Simulation summary

When a pair made of a Li-for-Al substitution and a Ge-for-Al substitution (Li$_{Al}$–Ge$_{Al}$) in 2H-aluminium nitride (charge 0, spin 1/2, about Cs symmetry, nucleus: Al with 4 N at 1.89 to 1.90 Å, 2.82 Å from the atom with the most spin) is calculated with DD-PBE0 on HSE06 geometries (remark: the isotropic part lacks core polarization), the isotropic ²⁷Al hyperfine coupling a is 6.46 MHz and the axial ²⁷Al hyperfine coupling b (A∥ = a + 2b) is 0.39 MHz.

When Ca on Al's site next to interstitial Cu in alpha-Al2O3 [R-3c] (charge +1, spin 1/2, about C1 symmetry, nucleus: Al with 6 O at 1.81 to 2.01 Å and 1 Cu at 2.23 Å, 2.23 Å from the atom with the most spin) is calculated with HSE06 (remark: the isotropic part lacks core polarization), the isotropic ²⁷Al hyperfine coupling a is -6.23 MHz and the axial ²⁷Al hyperfine coupling b (A∥ = a + 2b) is 0.92 MHz.